First-principles data

electron-induced dipolar dissociation of gaseous HfFCl₂ into F⁻ and HfCl₂⁺ by B2GP-PLYP-D3(BJ)//ωB97X-D3(BJ) (remark: not checked against measurements) → thermodynamic threshold energy at 0 K 10.91 eV
gas-phase dissociative electron attachment e⁻ + Zr(CH2Ph)Cl3 → Zr(CH2Ph)Cl2 + Cl⁻ by ωB97M-V//ωB97X-D3(BJ) (remark: not checked against measurements) → thermodynamic threshold energy at 0 K 1.18 eV